formation of cyclo[C(CHCH3)CHCHCHCH]* and OH* from adsorbed ethylcyclopentadienyl and O* on Rh(100) by harmonic transition-state theory on r2SCAN+rVV10//rev-vdW-DF2 (remark: the same calculation in rev-vdW-DF2 missed its lab check on barriers; a lower path, on which other bonds change too, may exist) => 200 °C forward rate constant per site at unit coverages, log10(k/s⁻¹) 3.2, 300 °C forward rate constant per site at unit coverages, log10(k/s⁻¹) 4.7, 400 °C forward rate constant per site at unit coverages, log10(k/s⁻¹) 5.8, log10 kb (s⁻¹ per site, unit coverages) at 300 °C 0.7
cleavage of CH3OH* into CH2OH* and H* on the (0001) face of ruthenium predosed with 3.1 Me-amd per square nanometre, 1.59 nm² cell, Me-amd: N,N'-dimethylacetamidinate by harmonic transition-state theory on optB88-vdW//rev-vdW-DF2 (remark: the same calculation in rev-vdW-DF2 missed its lab check on clean surfaces' barriers) => log10 k_fwd (s⁻¹) at 200 °C 1.8, log10 k_fwd (s⁻¹) at 300 °C 3.3, log10 k_fwd (s⁻¹) at 400 °C 4.3, log10 kb (s⁻¹ per site, unit coverages) at 300 °C 4.7, log10 of the reactive sticking probability at 300 °C, assuming no blocking by the layer -9.0